We ran optB86b-vdW on tetragonal RhSn$_{2}$ (#140) (+2% equibiaxial strain in (110)) and found that its density of states within about 0.2 eV of the Fermi energy is 0.426 states/eV per atom.
We ran DFT-HSE06 on cubic Pb$_{2}$FeH$_{6}$ (#225) and found that its theoretical band-gap energy is 1.60 eV.
When orthorhombic MgGa$_{2}$Te$_{4}$ (#39) is calculated with HSE12, the photon energy at which the absorption coefficient reaches 10 μm⁻¹ is 2.725 eV, the power reflection coefficient at 589 nm is 26.31 %, the refractive index at 589 nm is 3.106, the extinction coefficient k at 589 nm is 0.020, the refractive index at 193 nm is 1.913 and the extinction coefficient k at 193 nm is 2.306.
When rhombohedral KCdN$_{3}$O$_{6}$ (#146) is calculated with HSE06+BSE, the E$_{b}$^exc of the direct-exciton ground state is 2.988 eV and the lowest dipole-allowed exciton energy is 2.930 eV.
When cubic SrZrIrAl (#216) is calculated with RPA@r2SCAN, the formation enthalpy is -0.22 eV per atom.
When monoclinic Sc$_{2}$ZrTaN$_{4}$ (#10) (+2.25% axial strain in the [001] direction) is calculated with DFT-r2SCAN, the mean atomic volume is 11.4 Å³/atom.
We ran DFT-r2SCAN on tetragonal Sc$_{2}$WMo (#99) and found that its formation enthalpy is 0.06 eV per atom.
We ran DFT-HSE06 on trigonal ZnGeIn$_{2}$O$_{5}$ (#156) and found that its theoretical minimum vertical band gap is 2.065 eV.